{"formula": "dissociation of adsorbed CH3CH2OH into adsorbed CH2CH2OH and H on CH3-precovered Ru(0001) (5.9 CH3 per nm²)", "case": "in-plane cell area 1.02 nm²", "xc": "optB88-vdW//rev-vdW-DF2", "remark": "the same calculation in rev-vdW-DF2 missed its lab check on clean surfaces' barriers; it binds differently on the clean surface", "ΔETS relative to the clean surface (gas-phase reference for both) [eV]": 0.34}
{"formula": "surface step NH3* + F* → NH2* + HF* on an Ir(211) slab carrying 12.8 preadsorbed F atoms per nm²", "case": "in-plane cell area 1.09 nm²", "xc": "rev-vdW-DF2", "remark": "this method missed its lab check on clean surfaces' barriers; it binds differently on the clean surface", "ΔETS relative to the clean surface (gas-phase reference for both) [eV]": 0.55}
{"formula": "reaction MoH2Cp2* + H* → MoH2(Cp)* + CpH* on Mo(321) precovered with 10.8 H per nm²", "case": "in-plane cell area 1.67 nm²", "xc": "r2SCAN+rVV10//rev-vdW-DF2", "remark": "the same calculation in rev-vdW-DF2 missed its lab check on clean surfaces' barriers; a lower path, on which other bonds change too, may exist; only an estimate, as no saddle converged; the clean surface's cell may differ in width; the clean surface's value is doubtful", "ΔETS relative to the clean surface (gas-phase reference for both) [eV]": 2.40}
{"formula": "dissociation of adsorbed Ta(CH3)3Cl2 into Ta(CH3)3Cl* and Cl* on Al-terminated Al3Ta(110) bearing 7.2 CH3 per nm²", "case": "in-plane cell area 1.4 nm²", "xc": "r2SCAN+rVV10//rev-vdW-DF2", "remark": "the same calculation in rev-vdW-DF2 missed its lab check on clean surfaces' barriers; the layer has a lower arrangement that the search missed; only an estimate, as no saddle converged; it binds differently on the clean surface", "ΔETS relative to the clean surface (gas-phase reference for both) [eV]": 1.35}
{"formula": "transfer of one hydrogen atom from CH3CH2OH* to the surface, leaving CH3CHOH*, on Rh(111) initially covered with 1.9 Cp rings/nm²", "case": "in-plane cell area 1.57 nm²", "xc": "rev-vdW-DF2", "remark": "this method missed its lab check on clean surfaces' barriers; it binds differently on the clean surface; the clean surface's cell may differ in width", "ΔETS relative to the clean surface (gas-phase reference for both) [eV]": 0.07}
{"formula": "O loss from MoO2Cl2* to give MoOCl2* and O* on the Si-terminated (110) facet of Mo3Si already carrying 17.7 Mo adatoms per nm²", "case": "in-plane cell area 1.35 nm²", "xc": "RPBE//rev-vdW-DF2", "remark": "the barrier may be far too high, as the path may not begin at the reactant's lowest pose; the clean surface's value is doubtful", "ΔETS relative to the clean surface (gas-phase reference for both) [eV]": -4.52}
{"formula": "reaction AlI3* → AlI2* + I* on Al-terminated γ-TiAl(110) precovered with 8.8 CH3 per nm²", "case": "in-plane cell area 1.37 nm²", "xc": "optB88-vdW//rev-vdW-DF2", "remark": "the same calculation in rev-vdW-DF2 missed its lab check on clean surfaces' barriers; the layer has a lower arrangement that the search missed; the barrier may be too high, as the path starts above the reactants' lowest state; the saddle has no imaginary mode on a rigid slab; the surface itself rearranges; the search may have missed a lower arrangement of the layer; may include a further rebuilding of the surface; the layer is metastable; the clean surface's value is doubtful", "ΔETS relative to the clean surface (gas-phase reference for both) [eV]": 2.24}
{"formula": "reaction SiHCl3* → SiHCl2* + Cl* on Si-terminated C54-TiSi2(111) precovered with 3.9 (Cp) per nm²", "case": "in-plane cell area 1.82 nm²", "xc": "RPBE//rev-vdW-DF2", "remark": "the layer has a lower arrangement that the search missed; the clean surface's cell may differ in width", "ΔETS relative to the clean surface (gas-phase reference for both) [eV]": 2.20}
{"formula": "reaction NiCp(NO)* → Ni(cyclo[CCHCHCHCH])(NO)* + H* on Ni-terminated δ-Ni2Si(100) (axes b < a < c) precovered with 4.8 I per nm²", "case": "in-plane cell area 1.05 nm²", "xc": "rev-vdW-DF2", "remark": "this method missed its lab check on clean surfaces' barriers; it binds differently on the clean surface", "ΔETS relative to the clean surface (gas-phase reference for both) [eV]": 1.78}
{"formula": "step SiH4* + Cl* → SiH3* + HCl* on Si-terminated NiSi2(111) at a pre-existing Cl coverage of 9.5 per nm²", "case": "in-plane cell area 1.15 nm²", "xc": "RPBE//rev-vdW-DF2", "remark": "the barrier may be too high, as the path starts above the reactants' lowest state; the surface itself rearranges; the layer rearranges into a higher form than its reference, and a lower one may exist; the clean surface's value is doubtful; it binds differently on the clean surface", "ΔETS relative to the clean surface (gas-phase reference for both) [eV]": 3.75}
{"formula": "SiH4* → SiH3* + H* on Co/Si-terminated CoSi(100) with 2.6 acac per nm²", "case": "1.56 nm² cell, acac: acetylacetonate", "xc": "optB88-vdW//rev-vdW-DF2", "remark": "the same calculation in rev-vdW-DF2 missed its lab check on clean surfaces' barriers; the barrier may be too high, as the path starts above the reactants' lowest state; the clean surface's cell may differ in width; the clean surface's value is doubtful; the top lies below the separated reactants or products", "ΔETS relative to the clean surface (gas-phase reference for both) [eV]": 0.51}
{"formula": "reaction Ni(dmap)2* → Ni(CH3N(CH3)CHCH(CH3)O)(dmap)* + H* on Ni/Si-terminated NiSi(111) precovered with 7.8 Ni per nm²", "case": "1.54 nm² cell, dmap: 1-dimethylamino-2-propoxide", "xc": "optB88-vdW//rev-vdW-DF2", "remark": "the same calculation in rev-vdW-DF2 missed its lab check on clean surfaces' barriers; the clean surface was searched harder than the layer; it binds differently on the clean surface", "ΔETS relative to the clean surface (gas-phase reference for both) [eV]": 0.87}
{"formula": "the reaction Co(acac)2* → Co(acac)* + acac* on Al/Co-terminated CoAl(110) precovered with 5.0 CH3 per nm²", "case": "1.6 nm² cell, acac: acetylacetonate", "xc": "optB88-vdW//rev-vdW-DF2", "remark": "the same calculation in rev-vdW-DF2 missed its lab check on clean surfaces' barriers; the layer rearranges into a higher form than its reference, and a lower one may exist; the clean surface was searched harder than the layer; getting through the layer probably has a higher barrier; only an estimate, as no saddle converged; it binds differently on the clean surface", "ΔETS relative to the clean surface (gas-phase reference for both) [eV]": 0.64}
{"formula": "Cl loss from SiH2Cl2* to give SiH2Cl* and Cl* on the Si-terminated (112) facet of tetragonal-phase WSi2 already carrying 18.5 W adatoms per nm²", "case": "in-plane cell area 1.24 nm²", "xc": "r2SCAN+rVV10//rev-vdW-DF2", "remark": "the same calculation in rev-vdW-DF2 missed its lab check on clean surfaces' barriers; the layer is metastable; only an estimate, as no saddle converged; it binds differently on the clean surface; further bonds break past the saddle", "ΔETS relative to the clean surface (gas-phase reference for both) [eV]": -4.45}
{"formula": "F loss from RuF5* to give RuF4* and F* on the Al-terminated (100) facet of RuAl already carrying 14.9 H adatoms per nm²", "case": "in-plane cell area 1.07 nm²", "xc": "rev-vdW-DF2", "remark": "this method missed its lab check on clean surfaces' barriers; the layer rearranges into a higher form than its reference, and a lower one may exist; the clean surface's value is doubtful", "ΔETS relative to the clean surface (gas-phase reference for both) [eV]": -0.28}